DFT results

BiAu3Pt2Pd4 in I4/mmm, #139, face: (0 0 1) by r2SCAN+rVV10 → surface energy of the most stable (001) termination 0.68 J m⁻², work function of the most stable (001) termination 4.12 eV
Sc3Si2 in P4/mbm, #127 by r²SCAN → cell volume per atom 19.4 Å³ per atom
Bi2NiTb5 in Pnma, #62 by r²SCAN → mass per unit volume 9.52 g/cm3, N(E_F) 0.599 per eV per atom
Ru3B2 in P63/mmc, (10-10) surface by r²SCAN → surface energy σ 2.84 J m⁻²
CaFeSnSb2P6O24 in R3, #146 by r2SCAN+U → compression modulus 68 GPa
CuBS2 in Pna21 by r²SCAN → elastic shear modulus 71 GPa, modulus of elasticity in tension 178 GPa
Sr2LiSiB3O9 in P6_3/m, #176 by r²SCAN → mass per unit volume 4.27 g/cm3, formation energy with respect to competing phases 164 meV/atom, cohesive energy (E_coh) 6.15 eV atom⁻¹
Ir3Ni7 in C2/m, #12 by r²SCAN → max. atomic moment 0.92 μ_B, μ_0M_s 0.79 T, abs((N_↑ − N_↓)/(N_↑ + N_↓)) at E_F 56 %, energy of the lowest non-ferromagnetic order relative to the ferromagnetic state 20 meV per magnetic atom
PdRuIr2Te8 in P-1 by r2SCAN+rVV10 → mass per unit volume 9.28 g/cm3, formation energy with respect to competing phases 24 meV/atom, cohesive energy (E_coh) 4.20 eV atom⁻¹, N(E_F) 0.24 per eV per atom
WO3 in I-42d, (310) surface by r²SCAN → surface energy σ 0.61 J m⁻²
SnLa3LiTe3 in Pm-3m, #221 by r2SCAN+rVV10 → cell volume per atom 33.7 Å³ per atom
ReB in P-3m1 by r²SCAN → magnetization M 0.00 μB per atom
Ga2Ta4C3 in P6_3/mmc, #194, He_i by r²SCAN → binding energy for single-He insertion -1.87 eV, effective volume of one added helium atom 3.8 Å³, net spin moment change of the simulation cell after inserting one helium atom 0.00 μ_B
Sc4SbO16As3 in P-4m2, #115 by r²SCAN → mass per unit volume 4.55 g/cm3, formation energy with respect to competing phases 72 meV/atom, cohesive energy (E_coh) 5.45 eV atom⁻¹
CdAgZr in Pnma, #62 by r²SCAN → cell volume per atom 20.1 Å³ per atom
Cr6FeMn5N12 in P4/mmm, #123 by r²SCAN → mass per unit volume 6.20 g/cm3, formation energy with respect to competing phases 27 meV/atom, cohesive energy (E_coh) 4.80 eV atom⁻¹, N(E_F) 0.18 per eV per atom